Computed values

[r2SCAN] (0001) HgOTl2 surface (space group R3m): surface energy per unit area = 0.11 J m-2
[r2SCAN, quasi-harmonic to first order] Ag4Mg5Pd6Si16 (space group F-43m): mean linear thermal expansion coefficient at 300 K from r2SCAN = 13.82 ppm/°C, average linear thermal expansion coefficient from 300 to 1000 K calculated with r2SCAN = 14.8 ppm/°C, r2SCAN Grüneisen parameter γ at 300 K = 1.95, α_V B_T (300 K, r²SCAN) = 4.46 MPa/K
[r2SCAN] DyP (space group Fm-3m): r2SCAN resistivity of a square wire of width 8 nm at 300 K, including any spin-orbit correction = 105.7 μΩ-cm, τ_Drude (300 K, r2SCAN, SOC-corrected where applicable) = 40.4 fs, phonon contribution to the electrical resistivity at 77 K (Ziman formula) = 2.45 μΩ-cm, Drude plasma frequency from r2SCAN, SOC-corrected where applicable = 2.01 eV, temperature coefficient of the phonon-limited resistivity at 300 K (r2SCAN, with any spin-orbit correction) = 0.403 % per K, ratio of worst-direction to best-direction resistivity in r2SCAN, after any SOC correction = 1.00
[r2SCAN, with HSE06's ε∞] Y3MnO7 (space group C2221): static relative permittivity = 18.5
[r2SCANh] O8Pb2Ti3 (space group P21/m): magnetization M = 0.00 μ_B/atom
[r2SCAN] DyZn5 (space group P6/mmm): D_calc = 8.23 g/cm^3, E_hull (compound itself excluded from the hull) = -4 meV per atom, N(E_F) = 0.29 per eV per atom
[r2SCAN, from the optical spectrum] Na2Sn3Zn (space group Cm): Drude plasma energy ħω_p = 2.50 eV
[r2SCAN] N6Ta3Y (space group P21/m): volume per atom = 11.4 A^3/atom
[HSE06] huntite-type B4Ga3O12Y: calculated bandgap energy = 6.82 eV
[r2SCAN] Li7O6Sb (space group R3): LTC in the direction of easiest heat flow at 300 K from the phonon Boltzmann equation at the r2SCAN level = 6.01 W/m·K
[r2SCAN] (010) Li2Si3Sm2 surface (space group Cmcm): surface energy per unit area = 1.14 J m-2
[r2SCAN] NiUSe3 (space group Pnma) (remark: the magnetic order is undecided): magnetization M = 0.40 μ_B/atom
[PBEsol] AuSi (space group Cmcm): D_calc = 8.59 g/cm^3, E_hull (compound itself excluded from the hull) = -9 meV per atom, N(E_F) = 0.05 per eV per atom
[HSE06] HfV2O6 (space group Pbcn): volume per atom = 10.2 A^3/atom
[r2SCAN] Ca2Cu3 (space group Cmce): incompressibility = 57 GPa
[r2SCAN's bands fitted to HSE06's (with spin-orbit coupling)] β-Ga2O3 (space group C2/m): E_g used (HSE06+SOC) = 4.18 eV